First-principles data

We ran PBEsol on neutral V(Ni) in UNi4Sn (space group F-43m) (calculated in a cell of 24 atoms) and found that its density of states within about 0.4 eV of the Fermi level is 1.481 states/eV per atom, its spin polarisation near the Fermi level is 39.38 % and its largest spin moment on one atom is 0.948 μB.